Simulation summary

amorphous In-Ga-O with In:Ga = 3:1, O atom (bonded to 4 In; 3.67 Å from the defect) at an O vacancy holding two H (charge +2; as one H on metal and a hydroxyl; the missing O was bonded to 2 In and 2 Ga; nearest metals Ga at 1.8 Å, In at 2.4 Å, Ga at 2.4 Å, In at 2.4 Å and Ga at 3.4 Å)
functional: HSE06 on r2SCAN geometries
remark: such values missed their lab check; a learned potential made the glass; the sign means little, as η is near 1
NQCC C_Q for ¹⁷O: 1.99 MHz

amorphous multicomponent oxide with In, Ga and Zn cations in a mole ratio of 1:3:2, O atom (bonded to 1 In and 2 Zn; 2.23 Å from the defect) at interstitial H (charge -1; as a hydroxyl; nearest metals Ga at 2.4 Å, Ga at 2.7 Å, Ga at 2.7 Å, Zn at 2.7 Å and Zn at 2.7 Å)
functional: LAK on r2SCAN geometries
remark: such values missed their lab check; a learned potential made the glass; metals trap two of the electrons, and in HSE06 such forms are almost never as stable as charge +1; includes a lasting rearrangement of the glass
NQCC C_Q for ¹⁷O: -2.27 MHz

amorphous In-Ga-Zn oxide (In:Ga:Zn = 3:1:1), O atom (bonded to 3 In and 1 Zn; 2.93 Å from the defect) at an O vacancy holding two H (charge 0; as two H on metals; the missing O was bonded to 2 In and 1 Ga; nearest metals In at 1.8 Å, Ga at 2.0 Å, In at 2.9 Å, Zn at 3.1 Å and In at 3.3 Å)
functional: LAK on r2SCAN geometries
remark: such values missed their lab check; a learned potential made the glass; includes a lasting rearrangement of the glass
NQCC C_Q for ¹⁷O: -3.53 MHz

amorphous In-Ga oxide (In:Ga = 1:2), O atom (bonded to 1 In and 2 Ga; 3.00 Å from the defect) at interstitial H (charge -1; as H on metal; nearest metals Ga at 1.6 Å, Ga at 2.2 Å, Ga at 2.6 Å, In at 2.8 Å and Ga at 3.1 Å)
functional: r2SCAN meta-GGA
remark: such values missed their lab check; a learned potential made the glass; usually not the lowest form at this charge
NQCC C_Q for ¹⁷O: 5.35 MHz
quadrupolar asymmetry parameter ηQ: 0.75